First-principles data

bare TiN(100) versus amorphous SiO2 with 4.1 OH per nm², initial uptake of MoCl5 after the inhibitor trimethoxy(phenyl)silane (100 Pa; a layer with a one-molecule gap in each cell wherever it stays), precursor at 10 Pa by transition-state theory on optB88-vdW//r²SCAN+rVV10 (no better than guessing on published processes) (remark: r2SCAN+rVV10 missed its lab check on sticking probabilities; first steps on ideal surfaces, not a film's selectivity; one patch of a glass that a learned potential made; the slab has a lower form; this approach missed its lab check on selectivity) => log₁₀ of the uptake selectivity ratio, TiN(100) over SiO2, at 250 °C 3.1